Computed values

TaN (tantalum nitride) [No. 187], random distribution of tantalum vacancies, 5.9 defects per 100 lattice sites, i.e. 12% of the Ta sublattice | PBEsol | root-mean-square displacement of the atoms from their lattice sites 0.11 Å | largest principal strain against the perfect crystal at equal volume (in any cell, uncertain by up to 2 points) 1.8 %